{"formula": "YBi3Te6", "sg": "R-3m", "case": "temperature: 900, bands: hse06, carriers: holes, doping: 19", "xc": "strained cells' stresses (r2SCAN+rVV10)", "longitudinal modulus, as AMSET was given it [GPa]": 51}
{"formula": "rhombohedral Tl2PbS2", "sg": "No. 166", "case": "temperature: 900, bands: hse06, carriers: holes, doping: 19", "xc": "strained cells' stresses (r2SCAN+rVV10)", "longitudinal modulus, as AMSET was given it [GPa]": 52}
{"formula": "sulvanite-type Cu3TaTe4", "case": "temperature: 300, bands: hse06, carriers: electrons, doping: 19", "xc": "strained cells' stresses (r2SCAN+rVV10)", "longitudinal modulus, as AMSET was given it [GPa]": 71}
{"formula": "trigonal Mg2ZnSbAs", "sg": "No. 156", "case": "temperature: 300, bands: hse06, carriers: electrons, doping: 19", "xc": "strained cells' stresses (r2SCAN)", "longitudinal modulus, as AMSET was given it [GPa]": 94}
{"formula": "monoclinic AuS", "sg": "No. 14", "case": "temperature: 600, bands: hse06, carriers: holes, doping: 19", "xc": "strained cells' stresses (r2SCAN+rVV10)", "longitudinal modulus, as AMSET was given it [GPa]": 60}
{"formula": "rutile GeO2", "sg": "No. 136", "xc": "strained cells' stresses (r2SCAN)", "longitudinal modulus, as AMSET was given it [GPa]": 450}
{"formula": "rhombohedral CdAlBiTe", "sg": "No. 160", "case": "temperature: 600, bands: hse06, carriers: holes, doping: 19", "xc": "strained cells' stresses (r2SCAN+rVV10)", "longitudinal modulus, as AMSET was given it [GPa]": 70}
{"formula": "wurtzite BeTe", "sg": "No. 186", "case": "temperature: 900, bands: hse06, carriers: electrons, doping: 19", "xc": "strained cells' stresses (r2SCAN)", "longitudinal modulus, as AMSET was given it [GPa]": 116}
{"formula": "cubic Ru2ZrSi", "sg": "No. 225", "case": "temperature: 900, bands: hse06, carriers: holes, doping: 19", "xc": "strained cells' stresses (r2SCAN)", "longitudinal modulus, as AMSET was given it [GPa]": 387}
{"formula": "monoclinic Li3Zr3TiNi4In3Pb", "sg": "No. 8", "case": "temperature: 300, bands: hse06, carriers: electrons, doping: 19", "xc": "strained cells' stresses (r2SCAN)", "longitudinal modulus, as AMSET was given it [GPa]": 208}
{"formula": "Au3AsS3", "sg": "R3c", "case": "temperature: 600, carriers: electrons, doping: 19", "xc": "strained cells' stresses (r2SCAN+rVV10)", "longitudinal modulus, as AMSET was given it [GPa]": 58}
{"formula": "rhombohedral Zn2Sn3Te5", "sg": "No. 160", "case": "temperature: 600, bands: hse06, carriers: electrons, doping: 19", "xc": "strained cells' stresses (r2SCAN+rVV10)", "longitudinal modulus, as AMSET was given it [GPa]": 71}
{"formula": "half-Heusler FeTiTe", "case": "temperature: 300, bands: hse06, carriers: holes, doping: 19", "xc": "strained cells' stresses (r2SCAN)", "longitudinal modulus, as AMSET was given it [GPa]": 268}
{"formula": "SnAs2", "sg": "Pbam", "case": "temperature: 300, bands: hse06, carriers: electrons, doping: 19", "xc": "strained cells' stresses (r2SCAN+rVV10)", "longitudinal modulus, as AMSET was given it [GPa]": 43}
{"formula": "cubic Ag6Ge4Si6P12S", "sg": "No. 217", "case": "temperature: 900, bands: hse06, carriers: holes, doping: 19", "xc": "strained cells' stresses (r2SCAN)", "longitudinal modulus, as AMSET was given it [GPa]": 109}
{"formula": "monoclinic Cu2HgSiTeS3", "sg": "No. 8", "xc": "strained cells' stresses (r2SCAN)", "longitudinal modulus, as AMSET was given it [GPa]": 104}
{"formula": "Li2HgSnTe4", "sg": "I-42m", "case": "temperature: 600, bands: hse06, carriers: electrons, doping: 19", "xc": "strained cells' stresses (r2SCAN+rVV10)", "longitudinal modulus, as AMSET was given it [GPa]": 43}
{"formula": "stannite Cu2CdSiTe4", "sg": "I-42m", "case": "temperature: 600, bands: hse06, carriers: holes, doping: 19", "xc": "strained cells' stresses (r2SCAN)", "longitudinal modulus, as AMSET was given it [GPa]": 89}
{"formula": "orthorhombic Pb2TeS", "sg": "No. 31", "case": "temperature: 900, bands: hse06, carriers: holes, doping: 19", "xc": "strained cells' stresses (r2SCAN)", "longitudinal modulus, as AMSET was given it [GPa]": 63}
{"formula": "chalcopyrite Ga2SbAs", "xc": "strained cells' stresses (r2SCAN+rVV10)", "longitudinal modulus, as AMSET was given it [GPa]": 118}
{"formula": "tetragonal Mg3Sb2", "sg": "No. 122", "case": "temperature: 300, bands: hse06, carriers: electrons, doping: 19", "xc": "strained cells' stresses (r2SCAN+rVV10)", "longitudinal modulus, as AMSET was given it [GPa]": 71}
{"formula": "tetragonal AgScTe2", "sg": "No. 113", "xc": "strained cells' stresses (r2SCAN)", "longitudinal modulus, as AMSET was given it [GPa]": 83}
{"formula": "trigonal CaPbSnSe3", "sg": "No. 156", "case": "temperature: 600, bands: hse06, carriers: electrons, doping: 19", "xc": "strained cells' stresses (r2SCAN+rVV10)", "longitudinal modulus, as AMSET was given it [GPa]": 96}
{"formula": "half-Heusler ScPtSb", "sg": "F-43m", "xc": "strained cells' stresses (r2SCAN)", "longitudinal modulus, as AMSET was given it [GPa]": 205}
{"formula": "monoclinic Zn2WO4", "sg": "No. 15", "xc": "strained cells' stresses (r2SCAN+U)", "longitudinal modulus, as AMSET was given it [GPa]": 153}
{"formula": "monoclinic Ag2Ga2TeS3", "sg": "No. 5", "xc": "strained cells' stresses (r2SCAN)", "longitudinal modulus, as AMSET was given it [GPa]": 83}
{"formula": "orthorhombic CuAuWTe4", "sg": "No. 23", "case": "temperature: 600, bands: hse06, carriers: holes, doping: 19", "xc": "strained cells' stresses (r2SCAN)", "longitudinal modulus, as AMSET was given it [GPa]": 37}
{"formula": "rhombohedral Ca3Bi2Te6", "sg": "No. 166", "xc": "strained cells' stresses (r2SCAN+rVV10)", "longitudinal modulus, as AMSET was given it [GPa]": 62}
{"formula": "tetragonal In2SeS2", "sg": "No. 109", "xc": "strained cells' stresses (r2SCAN+rVV10)", "longitudinal modulus, as AMSET was given it [GPa]": 37}
{"formula": "rhombohedral Tl2CaS2", "sg": "No. 166", "case": "temperature: 900, bands: hse06, carriers: holes, doping: 19", "xc": "strained cells' stresses (r2SCAN+rVV10)", "longitudinal modulus, as AMSET was given it [GPa]": 50}
{"formula": "tetragonal CuTeCl5", "sg": "No. 85", "case": "temperature: 300, bands: hse06, carriers: electrons, doping: 19", "xc": "strained cells' stresses (r2SCAN+U+rVV10)", "longitudinal modulus, as AMSET was given it [GPa]": 31}
{"formula": "rhombohedral ScInSe2", "sg": "No. 166", "case": "temperature: 300, bands: hse06, carriers: electrons, doping: 19", "xc": "strained cells' stresses (r2SCAN+rVV10)", "longitudinal modulus, as AMSET was given it [GPa]": 86}